1. ScCo4Al8 in I4/mmm: DFT (r2SCAN) ωp 2.87 eV, root-mean-square Fermi velocity 2.87 ×10⁵ m/s, resistivity–mean free path product (ρλ) 18.7 ×10⁻¹⁶ Ω m², smallest intraband plasma frequency 2.67 eV, ħω_p (max) 2.97 eV, figure of merit ρλ along the optimal transport axis 18.0 ×10⁻¹⁶ Ω m²
2. Mg17CuZn11 in Cm: DFT (r2SCAN) ωp 4.40 eV, root-mean-square Fermi velocity 6.50 ×10⁵ m/s, resistivity–mean free path product (ρλ) 17.7 ×10⁻¹⁶ Ω m², smallest intraband plasma frequency 4.37 eV, ħω_p (max) 4.46 eV, figure of merit ρλ along the optimal transport axis 17.4 ×10⁻¹⁶ Ω m²
3. SrPd2Sb in R-3m: DFT (r2SCAN) ωp 4.86 eV, root-mean-square Fermi velocity 6.96 ×10⁵ m/s, resistivity–mean free path product (ρλ) 16.7 ×10⁻¹⁶ Ω m², smallest intraband plasma frequency 1.37 eV, ħω_p (max) 5.87 eV, figure of merit ρλ along the optimal transport axis 11.7 ×10⁻¹⁶ Ω m²
4. LaMn5P3 in Cmcm: DFT (r2SCAN) ωp 1.53 eV, root-mean-square Fermi velocity 1.80 ×10⁵ m/s, resistivity–mean free path product (ρλ) 40.7 ×10⁻¹⁶ Ω m², smallest intraband plasma frequency 1.18 eV, ħω_p (max) 1.92 eV, figure of merit ρλ along the optimal transport axis 27.3 ×10⁻¹⁶ Ω m²
5. Hf5Ge2Si2 in Cmce: DFT (r2SCAN) ωp 2.72 eV, root-mean-square Fermi velocity 3.00 ×10⁵ m/s, resistivity–mean free path product (ρλ) 21.3 ×10⁻¹⁶ Ω m², smallest intraband plasma frequency 2.50 eV, ħω_p (max) 2.93 eV, figure of merit ρλ along the optimal transport axis 18.3 ×10⁻¹⁶ Ω m²
6. Mn3IBr7 in Cm: r²SCAN+U+rVV10 ωp 0.91 eV, root-mean-square Fermi velocity 1.31 ×10⁵ m/s, resistivity–mean free path product (ρλ) 84.8 ×10⁻¹⁶ Ω m², smallest intraband plasma frequency 0.53 eV, ħω_p (max) 1.17 eV, figure of merit ρλ along the optimal transport axis 58.3 ×10⁻¹⁶ Ω m²
7. Ni4CuZn5 in P4/mmm: DFT (r2SCAN) ωp 6.24 eV, root-mean-square Fermi velocity 7.33 ×10⁵ m/s, resistivity–mean free path product (ρλ) 10.2 ×10⁻¹⁶ Ω m², smallest intraband plasma frequency 5.50 eV, ħω_p (max) 7.51 eV, figure of merit ρλ along the optimal transport axis 7.95 ×10⁻¹⁶ Ω m²
8. LaPdAgSi2 in I-4m2: DFT (r2SCAN) ωp 5.21 eV, root-mean-square Fermi velocity 7.35 ×10⁵ m/s, resistivity–mean free path product (ρλ) 13.6 ×10⁻¹⁶ Ω m², smallest intraband plasma frequency 4.75 eV, ħω_p (max) 6.02 eV, figure of merit ρλ along the optimal transport axis 9.89 ×10⁻¹⁶ Ω m²
9. MgIn2GaSn2 in Ibam: DFT (r2SCAN) ωp 5.19 eV, root-mean-square Fermi velocity 8.89 ×10⁵ m/s, resistivity–mean free path product (ρλ) 17.6 ×10⁻¹⁶ Ω m², smallest intraband plasma frequency 3.89 eV, ħω_p (max) 5.93 eV, figure of merit ρλ along the optimal transport axis 14.1 ×10⁻¹⁶ Ω m²
10. Hf3TaN in Pmn21: DFT (r2SCAN) ωp 2.73 eV, root-mean-square Fermi velocity 2.97 ×10⁵ m/s, resistivity–mean free path product (ρλ) 20.4 ×10⁻¹⁶ Ω m², smallest intraband plasma frequency 1.43 eV, ħω_p (max) 3.30 eV, figure of merit ρλ along the optimal transport axis 14.5 ×10⁻¹⁶ Ω m²
11. BaCu5Si2 in Immm: DFT (r2SCAN) ωp 4.62 eV, root-mean-square Fermi velocity 7.00 ×10⁵ m/s, resistivity–mean free path product (ρλ) 17.0 ×10⁻¹⁶ Ω m², smallest intraband plasma frequency 2.85 eV, ħω_p (max) 5.58 eV, figure of merit ρλ along the optimal transport axis 11.9 ×10⁻¹⁶ Ω m²
12. CrRh4Ga3 in R-3m: DFT (r2SCAN) ωp 1.89 eV, root-mean-square Fermi velocity 2.21 ×10⁵ m/s, resistivity–mean free path product (ρλ) 34.3 ×10⁻¹⁶ Ω m², smallest intraband plasma frequency 1.32 eV, ħω_p (max) 2.12 eV, figure of merit ρλ along the optimal transport axis 27.7 ×10⁻¹⁶ Ω m²
13. La2AuP2O in C2/m: DFT (r2SCAN) ωp 0.45 eV, root-mean-square Fermi velocity 2.48 ×10⁵ m/s, resistivity–mean free path product (ρλ) 654 ×10⁻¹⁶ Ω m², smallest intraband plasma frequency 0.20 eV, ħω_p (max) 0.56 eV, figure of merit ρλ along the optimal transport axis 438 ×10⁻¹⁶ Ω m²
14. ordered Ba0.5Ca1.5Zn in C2/m: DFT (r2SCAN) ωp 2.45 eV, root-mean-square Fermi velocity 3.11 ×10⁵ m/s, resistivity–mean free path product (ρλ) 28.0 ×10⁻¹⁶ Ω m², smallest intraband plasma frequency 1.80 eV, ħω_p (max) 2.85 eV, figure of merit ρλ along the optimal transport axis 22.5 ×10⁻¹⁶ Ω m²
15. ScMgAu2Ga2 in P-3m1: DFT (r2SCAN) ωp 5.70 eV, root-mean-square Fermi velocity 7.92 ×10⁵ m/s, resistivity–mean free path product (ρλ) 13.0 ×10⁻¹⁶ Ω m², smallest intraband plasma frequency 5.10 eV, ħω_p (max) 6.75 eV, figure of merit ρλ along the optimal transport axis 9.77 ×10⁻¹⁶ Ω m²
16. SrCu12 in I4/mmm: DFT (r2SCAN) ωp 5.24 eV, root-mean-square Fermi velocity 6.96 ×10⁵ m/s, resistivity–mean free path product (ρλ) 13.5 ×10⁻¹⁶ Ω m², smallest intraband plasma frequency 4.56 eV, ħω_p (max) 5.55 eV, figure of merit ρλ along the optimal transport axis 12.4 ×10⁻¹⁶ Ω m²
17. V4Ru5Si in P4/mmm: DFT (r2SCAN) ωp 4.22 eV, root-mean-square Fermi velocity 3.26 ×10⁵ m/s, resistivity–mean free path product (ρλ) 10.4 ×10⁻¹⁶ Ω m², smallest intraband plasma frequency 2.50 eV, ħω_p (max) 4.86 eV, figure of merit ρλ along the optimal transport axis 8.10 ×10⁻¹⁶ Ω m²
18. Sc3IrPd2 in Cmmm: DFT (r2SCAN) ωp 5.25 eV, root-mean-square Fermi velocity 5.77 ×10⁵ m/s, resistivity–mean free path product (ρλ) 10.7 ×10⁻¹⁶ Ω m², smallest intraband plasma frequency 5.15 eV, ħω_p (max) 5.34 eV, figure of merit ρλ along the optimal transport axis 10.1 ×10⁻¹⁶ Ω m²
19. Ba2Pd5Pt5 in Pmmm: DFT (r2SCAN) ωp 4.18 eV, root-mean-square Fermi velocity 4.42 ×10⁵ m/s, resistivity–mean free path product (ρλ) 13.1 ×10⁻¹⁶ Ω m², smallest intraband plasma frequency 3.53 eV, ħω_p (max) 4.67 eV, figure of merit ρλ along the optimal transport axis 9.40 ×10⁻¹⁶ Ω m²
20. Ba3Au4Bi4 in Immm: r²SCAN+rVV10 ωp 2.07 eV, root-mean-square Fermi velocity 4.92 ×10⁵ m/s, resistivity–mean free path product (ρλ) 60.1 ×10⁻¹⁶ Ω m², smallest intraband plasma frequency 1.26 eV, ħω_p (max) 2.49 eV, figure of merit ρλ along the optimal transport axis 42.3 ×10⁻¹⁶ Ω m²
21. YPdCu2Ga4 in R-3m: DFT (r2SCAN) ωp 5.26 eV, root-mean-square Fermi velocity 7.19 ×10⁵ m/s, resistivity–mean free path product (ρλ) 13.3 ×10⁻¹⁶ Ω m², smallest intraband plasma frequency 3.55 eV, ħω_p (max) 5.94 eV, figure of merit ρλ along the optimal transport axis 10.7 ×10⁻¹⁶ Ω m²
22. YSc2Ir in Cmcm: DFT (r2SCAN) ωp 2.19 eV, root-mean-square Fermi velocity 1.92 ×10⁵ m/s, resistivity–mean free path product (ρλ) 21.8 ×10⁻¹⁶ Ω m², smallest intraband plasma frequency 1.96 eV, ħω_p (max) 2.42 eV, figure of merit ρλ along the optimal transport axis 17.9 ×10⁻¹⁶ Ω m²
23. Zr2Ti4C3Sb3 in C2/c: DFT (r2SCAN) ωp 3.86 eV, root-mean-square Fermi velocity 3.94 ×10⁵ m/s, resistivity–mean free path product (ρλ) 13.5 ×10⁻¹⁶ Ω m², smallest intraband plasma frequency 2.66 eV, ħω_p (max) 4.38 eV, figure of merit ρλ along the optimal transport axis 10.5 ×10⁻¹⁶ Ω m²
24. Sr2Zn2SnSi in P-6m2: DFT (r2SCAN) ωp 1.83 eV, root-mean-square Fermi velocity 3.74 ×10⁵ m/s, resistivity–mean free path product (ρλ) 67.4 ×10⁻¹⁶ Ω m², smallest intraband plasma frequency 0.83 eV, ħω_p (max) 2.17 eV, figure of merit ρλ along the optimal transport axis 50.4 ×10⁻¹⁶ Ω m²
25. Ba4SrSn3O12 in Im-3m: DFT (r2SCAN) ωp 1.24 eV, root-mean-square Fermi velocity 1.25 ×10⁵ m/s, resistivity–mean free path product (ρλ) 43.0 ×10⁻¹⁶ Ω m², current spin polarisation P -100 %
26. AgAuSn4 in I-4m2: DFT (r2SCAN) ωp 7.24 eV, root-mean-square Fermi velocity 10.6 ×10⁵ m/s, resistivity–mean free path product (ρλ) 10.2 ×10⁻¹⁶ Ω m², smallest intraband plasma frequency 7.19 eV, ħω_p (max) 7.33 eV, figure of merit ρλ along the optimal transport axis 9.57 ×10⁻¹⁶ Ω m²
27. Ba4PdBi8 in Pmm2: r²SCAN+rVV10 ωp 3.19 eV, root-mean-square Fermi velocity 6.37 ×10⁵ m/s, resistivity–mean free path product (ρλ) 36.1 ×10⁻¹⁶ Ω m², smallest intraband plasma frequency 1.22 eV, ħω_p (max) 4.01 eV, figure of merit ρλ along the optimal transport axis 25.5 ×10⁻¹⁶ Ω m²
28. BaPtZn2Sn in I4mm: DFT (r2SCAN) ωp 4.22 eV, root-mean-square Fermi velocity 6.10 ×10⁵ m/s, resistivity–mean free path product (ρλ) 19.5 ×10⁻¹⁶ Ω m², smallest intraband plasma frequency 4.15 eV, ħω_p (max) 4.36 eV, figure of merit ρλ along the optimal transport axis 18.0 ×10⁻¹⁶ Ω m²
29. Ni7InAs2 in I4/mmm: DFT (r2SCAN) ωp 3.81 eV, root-mean-square Fermi velocity 3.59 ×10⁵ m/s, resistivity–mean free path product (ρλ) 14.7 ×10⁻¹⁶ Ω m², smallest intraband plasma frequency 3.70 eV, ħω_p (max) 3.87 eV, figure of merit ρλ along the optimal transport axis 13.7 ×10⁻¹⁶ Ω m²
30. Zr2VMo3 in R-3m: DFT (r2SCAN) ωp 4.41 eV, root-mean-square Fermi velocity 4.29 ×10⁵ m/s, resistivity–mean free path product (ρλ) 12.4 ×10⁻¹⁶ Ω m², smallest intraband plasma frequency 3.57 eV, ħω_p (max) 4.78 eV, figure of merit ρλ along the optimal transport axis 10.8 ×10⁻¹⁶ Ω m²
31. TaCuAl in Amm2: DFT (r2SCAN) ωp 2.46 eV, root-mean-square Fermi velocity 2.90 ×10⁵ m/s, resistivity–mean free path product (ρλ) 26.6 ×10⁻¹⁶ Ω m², smallest intraband plasma frequency 2.00 eV, ħω_p (max) 3.15 eV, figure of merit ρλ along the optimal transport axis 17.7 ×10⁻¹⁶ Ω m²
32. Sr2NiRh2 in Cmce: DFT (r2SCAN) ωp 3.18 eV, root-mean-square Fermi velocity 4.20 ×10⁵ m/s, resistivity–mean free path product (ρλ) 23.6 ×10⁻¹⁶ Ω m², smallest intraband plasma frequency 0.36 eV, ħω_p (max) 4.60 eV, figure of merit ρλ along the optimal transport axis 13.4 ×10⁻¹⁶ Ω m²